Calculated properties

Calculations on FeSi-type TcSi with PET-OMAD-S (machine-learned potential) (remark: without LO-TO splitting) yield a top optical phonon of 444 cm-1.